* aminated monoclinic HfO2(001), with 3.8 bridging NH2 and 3.8 bridging OH per nm², reaction Mo(CO)6 → Mo(CO)5* + CO, 1.06 nm² cell: rev-vdW-DF2//r²SCAN+rVV10 (remark: not checked against measurements; the slab has a lower form) energy of the adsorbed products relative to the separated reactants 0.40 eV, energy of the separated products relative to the separated reactants 0.61 eV, gaseous product desorption energy 0.21 eV